Computed values

[r²SCAN and r²SCAN+rVV10] C14H20Cl2N2Na2O7S2 [C2] (remark: signs depend on the cell's orientation): r43^ion = -0.46 pm/V, r32^ion = -0.18 pm/V, r41^ion = 0.38 pm/V, r22^ion = -0.17 pm/V, r61^ion = -0.05 pm/V, r63^ion = 0.05 pm/V
[r²SCAN] Na4SnS4 [P-421c] (remark: signs depend on the cell's orientation): r41^ion = 0.08 pm/V, r63^ion = 0.28 pm/V
[r²SCAN and r²SCAN+rVV10] diarsenic pentaselenide (As₂Se₅) [Fdd2, No. 43] (remark: signs depend on the cell's orientation): r51^ion = 2.65 pm/V, r42^ion = -0.46 pm/V, r23^ion = 0.00 pm/V, r13^ion = 0.01 pm/V, r33^ion = 0.06 pm/V
[r²SCAN] Ga3O3(PO4) [R3m] (remark: signs depend on the cell's orientation): r13^ion = 0.59 pm/V, r51^ion = 0.49 pm/V, r22^ion = 0.40 pm/V, r33^ion = 0.40 pm/V
[r²SCAN and r²SCAN+rVV10] YCuTe2 [P3m1] (remark: signs depend on the cell's orientation): r22^ion = -0.60 pm/V, r33^ion = 0.25 pm/V, r51^ion = 1.15 pm/V, r13^ion = 0.03 pm/V
[r²SCAN] K₃Nb₃O₆(BO₃)₂ [P31m, No. 157] (remark: signs depend on the cell's orientation): r33^ion = -31.6 pm/V, r13^ion = -5.52 pm/V, r51^ion = -5.18 pm/V, r11^ion = -0.53 pm/V
[r²SCAN] HfZrO4 [I41md] (remark: signs depend on the cell's orientation): r13^ion = 0.03 pm/V, r51^ion = 0.00 pm/V, r33^ion = -0.02 pm/V
[r²SCAN and r²SCAN+rVV10] ScInS₃ [Cmc2₁, No. 36] (remark: signs depend on the cell's orientation): r33^ion = 2.60 pm/V, r23^ion = -1.69 pm/V, r51^ion = -0.30 pm/V, r13^ion = 0.36 pm/V, r42^ion = -0.77 pm/V